1. Mg₃WNi₁₂ (P4/mmm, tetragonal): SevenNet-l3i5 (machine-learned potential) elastic stiffness coefficient c44 82.77 GPa, Poisson's ratio (Voigt–Reuss–Hill average) 0.329, aggregate compressional wave velocity VP 5.349 km/s, transverse elastic wave velocity in the polycrystal 2.702 km/s, θD^el 394.0 K
2. Sc3Zn (Pm-3m): optPBE-vdW elastic stiffness coefficient c44 39.13 GPa, Poisson's ratio (Voigt–Reuss–Hill average) 0.262, aggregate compressional wave velocity VP 5.165 km/s, transverse elastic wave velocity in the polycrystal 2.933 km/s, θD^el 350.6 K
3. Ti₂TaMn₃ (P4/mmm, tetragonal): MACE-MPA-0 (machine-learned potential) elastic stiffness coefficient c44 60.84 GPa, Poisson's ratio (Voigt–Reuss–Hill average) 0.317, aggregate compressional wave velocity VP 5.892 km/s, transverse elastic wave velocity in the polycrystal 3.049 km/s, θD^el 425.3 K
4. CuCrTe₂ (R3̄m, rhombohedral): PET-OMat-S (machine-learned potential) elastic stiffness coefficient c44 6.97 GPa, Poisson's ratio (Voigt–Reuss–Hill average) 0.354
5. TaNi₂P₂ (P3̄m1, trigonal): SevenNet-l3i5 (machine-learned potential) elastic stiffness coefficient c44 72.59 GPa, Poisson's ratio (Voigt–Reuss–Hill average) 0.385, aggregate compressional wave velocity VP 5.213 km/s, transverse elastic wave velocity in the polycrystal 2.251 km/s, θD^el 316.5 K
6. MgHg₄S₃Se₂ (R3m, rhombohedral): DFT-PBEsol elastic stiffness coefficient c44 13.42 GPa, Poisson's ratio (Voigt–Reuss–Hill average) 0.373, aggregate compressional wave velocity VP 3.316 km/s, transverse elastic wave velocity in the polycrystal 1.491 km/s, θD^el 168.8 K
7. Ti3FeTe6 (R-3): PET-OMat-S (machine-learned potential) elastic stiffness coefficient c44 43.89 GPa, Poisson's ratio (Voigt–Reuss–Hill average) 0.210, aggregate compressional wave velocity VP 3.711 km/s, transverse elastic wave velocity in the polycrystal 2.249 km/s, θD^el 255.3 K
8. Cd₃ZnSSe₃ (P3m1, trigonal): Stillinger-Weber (force field) elastic stiffness coefficient c44 31.01 GPa, Poisson's ratio (Voigt–Reuss–Hill average) 0.268, aggregate compressional wave velocity VP 4.416 km/s, transverse elastic wave velocity in the polycrystal 2.485 km/s, θD^el 279.6 K
9. Hg₂BeTe₃ (I4/mmm, tetragonal): MACE-MPA-0 (machine-learned potential) elastic stiffness coefficient c44 9.23 GPa, Poisson's ratio (Voigt–Reuss–Hill average) 0.341, aggregate compressional wave velocity VP 2.372 km/s, transverse elastic wave velocity in the polycrystal 1.165 km/s, θD^el 130.3 K
10. CrFe₂Ni₅ (I4/mmm, tetragonal): MEAM (force field) elastic stiffness coefficient c44 103.0 GPa, Poisson's ratio (Voigt–Reuss–Hill average) 0.310, aggregate compressional wave velocity VP 5.903 km/s, transverse elastic wave velocity in the polycrystal 3.099 km/s, θD^el 459.4 K
11. ScCuPb (P63mc): PET-OMat-S (machine-learned potential) elastic stiffness coefficient c44 52.07 GPa, Poisson's ratio (Voigt–Reuss–Hill average) 0.252, aggregate compressional wave velocity VP 3.979 km/s, transverse elastic wave velocity in the polycrystal 2.292 km/s, θD^el 277.6 K
12. CdTiBr₆ (R3̄, rhombohedral): PET-OMAD-S (machine-learned potential) elastic stiffness coefficient c44 15.19 GPa, Poisson's ratio (Voigt–Reuss–Hill average) 0.256, aggregate compressional wave velocity VP 2.993 km/s, transverse elastic wave velocity in the polycrystal 1.713 km/s, θD^el 188.3 K